We ran HSE on CsCuZn$_{2}$Se$_{3}$ in P4$_{2}$/mmc, No. 131 and found that its calculated band gap is 1.2 eV.

When Hf$_{4}$Sn$_{3}$Te$_{3}$S$_{8}$ in P3, No. 143 is calculated with HSE, the calculated band gap is 0.3 eV.

We ran GGA-PBE on calcium hydrogen difluoride in Fddd, No. 70 and found that its calculated band gap is 7.6 eV.

When Li$_{8}$HfO$_{6}$ in R-3, No. 148 is calculated with r²SCAN, the calculated band gap is 6.0 eV.